crystal	case	theory	remark	s-projected atomic spin population (PAW sphere) [electrons]	atomic p spin population (PAW sphere) [electrons]	d spin density integrated over the atom's PAW sphere [electrons]
amorphous InGaZnO4 (a-InGaZnO4)	In atom (neighbours O at 2.06, 2.12, 2.15, 2.19 and 2.38 Å; nearest metal Ga at 3.06 Å; 5.17 Å from the defect) at an O vacancy (charge +1; the missing O was bonded to 2 In, 1 Ga and 1 Zn; nearest metals In at 2.1 Å, In at 2.2 Å, Ga at 2.4 Å, Zn at 2.5 Å and In at 3.2 Å)	LAK on r2SCAN geometries	a learned potential made the glass; this form is never the stable one in HSE06	0.002	0.001	0.000